Calculated properties

- cubic ordered Mg0.125Zn0.875Se (F-43m, No. 216), indium dopant on a magnesium site (In_Mg), ordered alloy: DD-RSH-CAM (remark: this method missed its lab check) maximum stable charge state 1 e, lowest stable charge state 0.00 e
- monoclinic ordered Ga0.125Al0.875N (Cm, No. 8), bromine dopant on a nitrogen site (Br_N), chemically ordered alloy, 4b position with a first shell of 3 Al and 1 Ga at a mean radius of 1.90 Å: HSE06 (remark: a lower state may be missing) maximum stable charge state 2 e, lowest stable charge state 0.00 e
- zinc-blende ZnSe (F-43m, No. 216), oxygen at an interstitial site (O_i): DD-RSH-CAM (remark: a lower state may be missing; this method missed its lab check) maximum stable charge state 1 e
- diamond cubic Si, substitutional iron (Fe_Si): DD-RSH-CAM (remark: this method missed its lab check) maximum stable charge state 1 e